DFT results

1. Ge-site-doped SiGe (F-43m) with 3.7×10²⁰ Tl atoms per cm³ (1.56% of that sublattice), ordered alloy, periodic dopants in charge state q = 0, undoped lattice parameters from r2SCAN, w/o SOC: r²SCAN (remark: not checked against measurements) E_VBM − EF of the pure host at equal hole concentration with a homogeneous compensating background charge 0.190 eV
2. aqueous cleavage of the In-O bond of In(OH)2(H2O)-OZn(OH)(H2O)2 (a cluster model of an oxide of In, Ga, Zn or Sn, such as IGZO or ITO) by HCl, 3 more waters included explicitly, 1 mol dm⁻³ etchant with its components already associated, metal first takes up the new ligand: r2SCAN-D4/SMD//B3LYP-D4 (remark: this method missed its lab check; the metal has fewer neighbors than in many solids, so may react far more easily than its film; the metal may hold too few waters; ωB97M-V's barriers on metals are below measured ones; forms with a further bridge, which can be much lower, were left out) largest free energy barrier at 25 °C measured from the reactants or any preceding minimum 33.5 kJ mol⁻¹, lg(k/s⁻¹) per bond from Eyring theory at 25 °C and c(preassociated etchant) = 1 mol/L 6.9
3. gaseous OsS2⁻, doublet, anion of: osmium disulfide: B2GP-PLYP-D3(BJ)//ωB97X-D3(BJ) change in electronic energy from doublet to quartet 0.45 eV
4. metal-to-metal interface of fcc Rh(111) with an interfacial B dose of 7.1 × 10¹⁴ at/cm², layers from bottom to top, close-packed rows in parallel, the two leads related by a twin: r²SCAN (remark: this method missed its lab check; an idealized interface; it has moments that may be an artifact) separation energy per unit area at the weakest plane 4.05 J/m2